{"compound": "TaNbP2", "space_group": "P-6m2", "method": "GGA-PBEsol", "mean atomic volume [Å3/atom]": 15.5}
{"compound": "Ca1 O12 Sn2 Sr1 Zr4", "space_group": "#139", "method": "MACE-MPA-0 (machine-learned potential)", "mean atomic volume [Å3/atom]": 14.9}
{"compound": "B2 Ba1 O6 V1", "space_group": "#148", "method": "PBE+U", "mean atomic volume [Å3/atom]": 12.3}
{"compound": "titanium orthosilicate", "space_group": "#187", "system": "+2% uniaxial strain along [1-100]", "method": "DFT-LDA", "mean atomic volume [Å3/atom]": 20.1}